Calculated properties

Crystal  Symmetry  Case  Functional  Remark  Result
ordered Hf₀.₇₅Zr₀.₂₅O₂  P1  -  BEEF-vdW  doubtful  hole mass (harmonic mean over directions) 2.590 m_e
Mg1 O6 Ta2  Amm2  -  vdW-DF3-opt2  doubtful  hole mass (harmonic mean over directions) 3.075 m_e
Cd1 In2 Se1 Te3  P1  -  PBEsol  -  hole mass (harmonic mean over directions) 0.174 m_e; shear modulus (Hill average) 14.23 GPa; Young's modulus (Hill average) 36.19 GPa; highest zone-centre vibration of the computed cell 191.6 cm⁻¹; Poisson's ratio (Hill average) 0.272; longitudinal speed of sound in a polycrystal 2.801 km/s
Ca1 F1 O1  C2/m  -  LDA  doubtful  hole mass (harmonic mean over directions) 7.575 m_e
Pt1 S2 Se2 Zr1  C2/m  -  r²SCAN+rVV10  doubtful: the gap is so narrow that the bands may be inverted  hole mass (harmonic mean over directions) 0.299 m_e
LaGeNO2  Imma  -  PBEsol  doubtful  hole mass (harmonic mean over directions) 0.837 m_e
As1 In1 S3  Cmc2₁  -  optB88-vdW  -  hole mass (harmonic mean over directions) 0.729 m_e
As1 Ca2 Cl1  P4/mmm  -  rSCAN  -  hole mass (harmonic mean over directions) 0.191 m_e
As2 Ca1 Mg4 P2 Sr1  Cm  -  PBEsol  -  hole mass (harmonic mean over directions) 0.319 m_e; shear modulus (Hill average) 39.90 GPa; Young's modulus (Hill average) 96.40 GPa; highest zone-centre vibration of the computed cell 336.2 cm⁻¹; energy of mixing from CaMg2PAs and SrMg2PAs in the P3m1 structure 5.094 meV/atom; Poisson's ratio (Hill average) 0.208
MgLuNO  Pmma  -  r2SCAN  -  hole mass (harmonic mean over directions) 0.499 m_e
Pb4Cd2Se5Te  P-3m1  -  r2SCAN  -  hole mass (harmonic mean over directions) 0.236 m_e
MoWO6  Pma2  -  r2SCAN  doubtful  hole mass (harmonic mean over directions) 1.542 m_e
Sb2OSe2  C2/m  -  HLE16  doubtful  hole mass (harmonic mean over directions) 1.032 m_e
Ag3 Au1 O2  R3̄m  -  r2SCAN  -  hole mass (harmonic mean over directions) 0.484 m_e
In1 Mg2 N4 P1  Pmn2₁  -  EV93  doubtful  hole mass (harmonic mean over directions) 1.727 m_e
CdZn2S3  P3m1  +0.8% biaxial strain in the (11-20) plane  PBEsol  -  hole mass (harmonic mean over directions) 0.396 m_e; energy relative to the unstrained cell 0.875 meV/atom; mean in-plane stress, positive in tension 1.000 GPa